Simulation summary

At the DFT (LDA) level, ZrNiTl2Te4 in I-42m shows a magnetization M of 0.06 μB per atom.

According to GFN1-xTB (tight binding), C in R-3 has an energy relative to the diamond cubic phase of 829.7 meV/atom.

At the PET-OMat-S (machine-learned potential) level, Cr2Na6O8BrCl in P4mm shows a frequency of the lowest Γ-point optical mode (negative values denote imaginary frequencies) of 32.89 cm-1.

According to DFT (LDA), V4CuCaO12 in P-1 (remark: doubtful: it includes the strain energy of another functional's geometry) has a formation enthalpy of -2.45 eV atom⁻¹.

At the DFT (r2SCAN) level, Sn6GeSi3 in Cm shows a V/N of 28.8 Å³/atom.

According to PET-OMAD-S+D3(BJ) (machine-learned potential), Mg5SSe2Te2 in Imm2 has a V/N of 27.0 Å³/atom.

At the SevenNet-0 (machine-learned potential) level, MnPtNi2 in Pmm2 shows a frequency of the lowest Γ-point optical mode (negative values denote imaginary frequencies) of 75.49 cm-1.

At the DFT-PBE level, CdHf2P2 in P4mm (under 10 GPa) shows a mean density of states in a window of roughly ±0.2 eV centred on EF of 0.505 states/eV per atom.

At the DFT-PBE level, AlGaIn3Sb5 in Cm (+1.5% strain applied along the [100] axis) shows an E_strain of 1.583 meV/atom and a uniaxial stress σ (positive in tension) of 1.011 GPa.

At the PET-OMAD-S (machine-learned potential) level, WSnO5 in Pmc21 shows a polycrystalline shear modulus in the Voigt-Reuss-Hill approximation of 29.45 GPa, a Young's modulus E in the Hill approximation of 66.85 GPa, a Poisson's ratio νH in the Hill approximation of 0.135, a polycrystalline longitudinal sound velocity of 3.489 km s⁻¹, a transverse elastic wave velocity in the polycrystal of 2.266 km s⁻¹ and a θD from elastic constants of 294.7 K.

According to DFT (r2SCAN), Ti3SrBa2O9 in Amm2 has a calculated band gap Eg of 2.45 eV.

At the TASK level, MnS in R-3m shows a largest local magnetic moment (spin contribution) of 4.346 μB. In the lab, MnS (α, Fm-3m) shows an ordered moment of 5 μB (for Mn, 4.2 K).

At the PET-OMat-S (machine-learned potential) level, Ni3W4 in Fmm2 shows a V/N of 13.9 Å³/atom.

According to MACE-MPA-0 (machine-learned potential), Al2LuYO6 in P-3m1 ((10-10)-plane biaxial strain: +2%) has a V/N of 11.9 Å³/atom.

According to DFT-PBE, TiHfS4 in I-4m2 ((100)-plane biaxial strain: +0.5%) has a V/N of 22.5 Å³/atom.

According to PBE+D3, ZnCdCaO3 in P3m1 ((0001)-plane biaxial strain: -3%) has a calculated minimum direct band gap of 0.656 eV.

At the DFT-PBEsol level, VO2(B) in C2/m ([010], [001] shear strain component = +3.6%) shows a mean distance to the closest neighbouring atom of 1.803 angstrom, a shortest O nearest-neighbour distance of 1.699 angstrom and a largest O–ligand distance in the first coordination shell of 2.236 angstrom.

According to DFT-PBEsol, Li2CaSiO4 in I-42m has a directionally averaged hole effective mass (harmonic mean) of 2.120 mₑ.

At the B3PW91 level, SnGe in P63mc (-1.2% biaxial strain in the (11-20) plane) shows a calculated band gap Eg of 0.41 eV.

According to PET-OMat-S (machine-learned potential), PtCoGeSi in Pm ((001)-plane biaxial strain: +0.75%) has an E_strain of 1.246 meV/atom and an average in-plane stress (σxx + σyy)/2 (tensile > 0) of 1.837 GPa.

According to DFT (r2SCAN), L12 AgAu3 in Pm-3m (+1.5% biaxial strain in the (001) plane) has a mean density of states in a window of roughly ±0.2 eV centred on EF of 0.252 states/eV per atom, a Fermi-surface average of vF of 10.62 10⁵ m/s, an E_strain of 2.313 meV/atom and an average in-plane stress (σxx + σyy)/2 (tensile > 0) of 1.410 GPa.

According to PBE+D3(BJ), In2TeSe in R3m ((0001)-plane biaxial strain: -3%) has an electron effective mass m* of 0.08 mₑ.

According to DFT-PBE, In4SbBi3 in Pmma (Pmma order with 50% unlike pairs) has a V/N of 30.7 Å³/atom.

According to DFT-PBEsol, Os2TiHfAs2 in Amm2 ((100)-plane biaxial strain: +0.5%) (remark: doubtful: the average over energy may be far from the value at the Fermi level itself, and can even change the other way) has a mean density of states in a window of roughly ±0.4 eV centred on EF of 0.574 states/eV per atom.

According to DFT-PBE, Ti6CrC4Si in P-6m2 has a lattice parameter a of 3.055 angstrom, a c-axis lattice parameter of 18.07 angstrom, a density of 4.722 g cm⁻³ and a mean distance to the closest neighbouring atom of 2.216 angstrom.

At the DFT (r2SCAN) level, AlGaY2N4 in P3m1 shows a formation enthalpy of -1.20 eV atom⁻¹.

At the DFT-PBE level, VTi3O8 in Cm shows a magnetization M of 0.08 μB per atom.

According to PET-OMat-S (machine-learned potential), CoSrOS in Pmmm (under 2 GPa) (remark: doubtful: it relaxed to a cell whose proportions differ from the given one's by over 8%) has a V/N of 18.3 Å³/atom.

At the optB88-vdW level, ZrHfC2 in R-3m shows a V/N of 12.8 Å³/atom.

According to hybrid DFT (HSE06), a freestanding sheet of WSSe (remark: doubtful) has an ionization potential (IP) of 6.18 eV.

According to DFT-PBEsol, GdCo2Ge2 in I4/mmm has a density of 9.050 g cm⁻³, a mean distance to the closest neighbouring atom of 2.458 angstrom, a lattice parameter a of 3.918 angstrom, a c-axis lattice parameter of 10.05 angstrom and a mean distance d_avg of the 4 nearest atoms from the Co site of 2.308 angstrom. Measurements on GdCo2Ge2 (I4/mmm) find a = 3.996, c = 10.096 Å (CeAl2Ga2 type).

At the DFT-PBE level, Sn2BiAuO6 in Pmm2 (remark: doubtful) shows a lattice parameter a of 4.101 angstrom, a cell length b of 8.716 angstrom and a c-axis lattice parameter of 4.046 angstrom.